DFT results

When ZrSi (zirconium monosilicide) [P6₃/mmc] ((0001) biaxial strain, ε = -1.6%) is calculated with PBE (remark: doubtful: the k-mesh, or the interpolation on it, may be too coarse), the density of states within about 0.2 eV of the Fermi level is 0.399 states/eV per atom and the mean Fermi velocity is 3.869 10⁵ m/s.

When SbGaN₂ [P4̄m2] is calculated with LDA, the density of states within about 0.2 eV of the Fermi level is 0.390 states/eV per atom and the mean Fermi velocity is 4.185 10⁵ m/s.

We ran rev-vdW-DF2 on AlNb₄CN₄ [R3m] (external pressure of 7.5 GPa) and found that its density of states within about 0.2 eV of the Fermi level is 0.267 states/eV per atom.

We ran PBE+D3(BJ) on WAsBr [P6̄m2] (external pressure of 6 GPa) and found that its density of states within about 0.2 eV of the Fermi level is 0.704 states/eV per atom.

We ran PBEsol on intermetallic Fe₂Co₃Ni₃ [P4mm] ((110) biaxial strain, ε = +4.5%) and found that its density of states within about 0.2 eV of the Fermi level is 0.920 states/eV per atom, its spin polarisation near the Fermi level is -64.80 %, its largest spin moment on one atom is 2.759 μB, its energy relative to the unstrained cell is 51.95 meV/atom and its mean in-plane stress, positive in tension is 16.49 GPa.

We ran PBE on a freestanding sheet of SnNb₂S₆ (tin niobium sulfide) and found that its density of states within about 0.2 eV of the Fermi level is 0.210 states/eV per atom.

We ran r2SCAN on SbAl [I41/amd] and found that its density of states within about 0.2 eV of the Fermi level is 0.480 states/eV per atom and its mean Fermi velocity is 10.95 10⁵ m/s.

We ran PBEsol on SbNbS4 [P3m1] (on the lattice of SbVS4) and found that its density of states within about 0.2 eV of the Fermi level is 0.575 states/eV per atom.

When γ′-PdFe₃N is calculated with PBEsol, the density of states within about 0.2 eV of the Fermi level is 0.820 states/eV per atom, the spin polarisation near the Fermi level is -62.58 % and the largest spin moment on one atom is 2.343 μB.

We ran LDA on SrCaRu₂O₆ (strontium calcium ruthenium oxide) [I4̄2m] ([100] axis strained uniaxially by +3%) and found that its density of states within about 0.2 eV of the Fermi level is 0.781 states/eV per atom, its spin polarisation near the Fermi level is -15.82 % and its largest spin moment on one atom is 0.840 μB.

When intermetallic MoAg [R3̄m] is calculated with LDA, the density of states within about 0.2 eV of the Fermi level is 0.753 states/eV per atom and the mean Fermi velocity is 5.922 10⁵ m/s.

When intermetallic GdFePt [Imma] ((001) biaxial strain, ε = -1.2%) is calculated with PBE, the density of states within about 0.2 eV of the Fermi level is 0.840 states/eV per atom, the spin polarisation near the Fermi level is -51.64 %, the largest spin moment on one atom is 6.653 μB, the energy relative to the unstrained cell is 3.478 meV/atom and the mean in-plane stress, positive in tension is -2.516 GPa.

When CdNiTe₂ (cadmium nickel telluride) [R3̄m] is calculated with PBE, the density of states within about 0.2 eV of the Fermi level is 0.538 states/eV per atom and the mean Fermi velocity is 6.129 10⁵ m/s.

We ran GFN1-xTB (tight binding) on a freestanding sheet of W₂NbS₅Se and found that its density of states within about 0.2 eV of the Fermi level is 0.633 states/eV per atom.

We ran PBE on VTi₃Si₂Ge₂ [Pmmm] (+1.6% biaxial strain parallel to (001), zero out-of-plane strain) (remark: doubtful: the average over energy may be far from the value at the Fermi level itself, and can even change the other way) and found that its density of states within about 0.2 eV of the Fermi level is 0.693 states/eV per atom.

When In₃SbSeTe₅ [Cm] is calculated with LDA (remark: doubtful), the density of states within about 0.2 eV of the Fermi level is 0.226 states/eV per atom.

When Ta₂NbSi₆ (tantalum niobium silicide) [C222] is calculated with PBE, the density of states within about 0.2 eV of the Fermi level is 0.370 states/eV per atom.

When antiperovskite AlLa₃C is calculated with PBE, the density of states within about 0.2 eV of the Fermi level is 0.789 states/eV per atom, the shear modulus (Hill average) is 34.91 GPa, the Young's modulus (Hill average) is 86.76 GPa, the elastic constant C11 is 105.4 GPa, the elastic constant C12 is 31.64 GPa and the elastic constant C44 is 33.66 GPa.

We ran PBE on CrFeAlSb (chromium iron aluminum antimonide) [P2₁] ([001] axis strained uniaxially by +2%) (remark: doubtful: the average over energy may be far from the value at the Fermi level itself, and can even change the other way) and found that its density of states within about 0.2 eV of the Fermi level is 0.565 states/eV per atom and its spin polarisation near the Fermi level is -36.66 %.

We ran LDA on C54 titanium disilicide (+2% [001] uniaxial strain, lateral dimensions fixed) and found that its density of states within about 0.2 eV of the Fermi level is 0.379 states/eV per atom.

We ran r²SCAN+rVV10 on Hf2NbCr2N5 [R3m] and found that its density of states within about 0.2 eV of the Fermi level is 0.290 states/eV per atom, its spin polarisation near the Fermi level is 2.59 % and its largest spin moment on one atom is 2.526 μB.

We ran rVV10 on WReS₄ (tungsten rhenium sulfide) [P6̄m2] and found that its density of states within about 0.2 eV of the Fermi level is 0.612 states/eV per atom.

When HfWV₂Si₄ (hafnium tungsten vanadium silicide) [Pm] is calculated with revTPSS, the density of states within about 0.2 eV of the Fermi level is 0.735 states/eV per atom.

We ran r²SCAN+rVV10 on TaPtSe₄ (tantalum platinum selenide) [P2/m] and found that its density of states within about 0.2 eV of the Fermi level is 0.523 states/eV per atom.